With DFT-r2SCAN, we obtain for a neutral magnesium monovacancy (next to 2 Al, 6 Ga and 4 Mg) in Mg₆Ga₅Al in Immm, No. 71 (36-atom host supercell) a mean outward shift of the defect site's first shell of neighbours of -0.072 Å and a largest shift of a host atom of 0.210 Å.
Calculations on a free-standing 2D crystal of Sb₂SSeTe in Cm, No. 8 (2L) with HSE06+D3 yield a mean distance to the nearest neighbour of 2.756 Å, a height between the outermost atoms of 17.27 Å and a mean spacing of the layers of 10.02 Å.
With r2SCAN+D3(BJ)-ATM, we obtain for a neutral vanadium monovacancy (site 4 of 4) in V₈GaC₄ in P1̄, No. 2 (26-atom host supercell) a density of states within about 0.4 eV of the Fermi level of 0.664 states/eV per atom.
With DFT-HSE06, we obtain for a Fe₃N₂(001) slab in Pnma, No. 62 (11.0 Å thin film) a density of states within about 0.2 eV of the Fermi level of 0.082 states/eV per atom, a spin polarisation near the Fermi level of -60.42 % and a largest spin moment on one atom of 3.601 μB.
Calculations on cesium on the barium site (8-fold site) in Ba₃SiO₅ (tribarium silicate) in I4/mcm, No. 140 (site fraction 1/12) with r2SCAN+D3(BJ) (remark: doubtful: it includes the strain energy of another functional's geometry) yield a substitution energy of 4.39 eV.
With DFT-PBEsol, we obtain for Tl₂ZnF₄ in I4/mmm, No. 139 a volume of 16.6 Å³/atom.
Calculations on a Hf₂CSn(112̄0) slab in R3m, No. 160 (6.6 Å thin film) with HSEsol yield a density of states within about 0.2 eV of the Fermi level of 0.550 states/eV per atom.
Calculations on a neutral zinc monovacancy in a sheet of PbZnTe₂ (36-atom host supercell) with DFT-PBEsol (remark: doubtful) yield a net spin moment of the cell of 0.318 μB and a largest spin moment on one atom of 0.021 μB.
With r2SCAN+D3(BJ)-ATM, we obtain for rubidium on the barium site (site 2 of 2) in BaTiO₃ (barium titanate) in C222₁, No. 20 (site fraction 1/6) a net spin moment of the cell of 1 μB and a largest spin moment on one atom of 0.478 μB.
Calculations on silver on the indium site (6-fold site) in SrIn₅ in F4̄3m, No. 216 (site fraction 1/20) with r2SCAN+D3(BJ)-ATM (remark: doubtful) yield a density of states within about 0.4 eV of the Fermi level of 0.454 states/eV per atom.
With DFT-PBEsol, we obtain for RuCo₂Ni in P6̄m2, No. 187 a longitudinal speed of sound in a polycrystal of 6.393 km/s, a transverse speed of sound in a polycrystal of 3.477 km/s and an elastic Debye temperature of 515.4 K.
With DFT-HSE06, we obtain for In₆GaN₇ in Imm2, No. 44 a computed widest gap near the Fermi level of 0.703 eV and a computed gap between filled and empty levels of 0.703 eV.
With DFT-HSE06, we obtain for a NiNbO₄(001) slab in C2/m, No. 12 (6.1 Å thin film) an electron affinity of 6.70 eV.
Calculations on NiO₂F in C222₁, No. 20 with DFT-PBEsol yield a density of states within about 0.2 eV of the Fermi level of 0.561 states/eV per atom, a shear modulus (Hill average) of 44.94 GPa, a Young's modulus (Hill average) of 117.2 GPa, a Poisson's ratio (Hill average) of 0.304, a longitudinal speed of sound in a polycrystal of 5.729 km/s and a transverse speed of sound in a polycrystal of 3.039 km/s.
Calculations on a neutral rubidium antisite on the cesium site in Cs₂RbGaF₆ in Fm3̄m, No. 225 (40-atom host supercell) with DFT-HSE06 yield a computed widest gap near the Fermi level of 8.416 eV and a computed gap between filled and empty levels of 8.416 eV.
With PET-OMat-S (machine-learned potential), we obtain for Y3Sb2S in P-3m1 a bulk modulus of 66 GPa.
With DFT-HSE06, we obtain for lithium on the tantalum site in Ta₂Si (ditantalum silicide) in I4/mcm, No. 140 (site fraction 1/16) a density of states within about 0.4 eV of the Fermi level of 0.412 states/eV per atom.
With vdW-DF2, we obtain for the (100) surface of Pt5NiGeSi2 in I-4m2 (5.8 Å film) (remark: doubtful: it includes the strain energy of another functional's geometry) a surface energy of 0.96 J/m2.
With DFT (LDA), we obtain for A15 Mo₃Ge a density of states within about 0.4 eV of the Fermi level of 0.493 states/eV per atom.
With PET-MAD-S 1.6 (machine-learned potential), we obtain for CaSe (calcium selenide) in P6₃/mmc, No. 194 a volume of 32.0 Å³/atom.
With DFT-r2SCAN, we obtain for iron on the copper site (next to 6 Ag and 6 Cu) in Ag₂Cu₃ in P4₂/m, No. 84 (site fraction 1/18) a density of states within about 0.4 eV of the Fermi level of 0.312 states/eV per atom, a spin polarisation near the Fermi level of -12.11 %, a net spin moment of the cell of 3.018 μB and a largest spin moment on one atom of 3.121 μB.
With AM05, we obtain for a TaPt₂(110) slab in I4/mmm, No. 139 (11.9 Å thin film) a density of states within about 0.2 eV of the Fermi level of 0.502 states/eV per atom.
With DFT-PBEsol, we obtain for a Na₂MgSnSe₄(100) slab in I4̄, No. 82 (6.9 Å thin film) an electron affinity of 3.93 eV.
With r2SCAN+rVV10, we obtain for MnCrF₅ in C2/c, No. 15 a largest spin moment on one atom of 4.333 μB.
Calculations on Br substituting for Te (4-fold site) in K2Te5 in C2/m (1 in 20) with DFT-r2SCAN (remark: doubtful) yield a substitution energy of 0.19 eV.
Calculations on arsenic on the sulfur site (next to 3 Mo) in TaMoSSe₃ in P3m1, No. 156 (site fraction 1/6) with rVV10 yield a substitution energy of 1.73 eV.
With DFT-PBEsol, we obtain for La2AlSi in P21/m (remark: without LO-TO splitting) a highest zone-center phonon of 344 cm-1.
With revM11, we obtain for cadmium on the lithium site in antifluorite lithium oxide (with 3.85% cadmium) a net spin moment of the cell of 1 μB and a largest spin moment on one atom of 0.251 μB.
With PET-OMat-S (machine-learned potential), we obtain for a neutral nickel monovacancy (site 2 of 3) in TiNi₇ in P6̄m2, No. 187 (Ni-rich case, periodic cell with 24 atoms) a formation energy of 1.48 eV.
Calculations on a neutral boron monovacancy in MgB₂GeO₆ in R3̄, No. 148 (40-atom host supercell) with DFT-HSE06 yield a mean outward shift of the defect site's first shell of neighbours of 0.174 Å and a largest shift of a host atom of 0.197 Å.
With MS-B86bl, we obtain for In₄SiS₄ in Cc, No. 9 a computed widest gap near the Fermi level of 0.651 eV and a computed gap between filled and empty levels of 0.651 eV.
Calculations on the (001) surface of NbPtGe in Pnma (7.5 Å film) with optB88-vdW (remark: doubtful: it includes the strain energy of another functional's geometry) yield a surface energy of 1.76 J/m2.